Computed values

## B4 Ce1 Rh4 (space group P42/nmc), U: 5, valence: 3
r2SCAN+U, with Ce³⁺ and U = 5 eV results
highest filled 4f level in r2SCAN+U: -2.2 eV
lowest-lying empty 4f level position calculated with r2SCAN + Hubbard U: 3.5 eV

## Gd1 H6 Mn1 Os1 (space group F-43m), U: 5, valence: 3
r2SCAN+U, with Gd³⁺ and U = 5 eV results
highest filled 4f level in r2SCAN+U: -9.0 eV
lowest-lying empty 4f level position calculated with r2SCAN + Hubbard U: 2.8 eV

## YbRu2P2 (space group I4/mmm), U: 5, valence: 2
r2SCAN+U, with Yb²⁺ and U = 5 eV results
highest filled 4f level in r2SCAN+U: -1.0 eV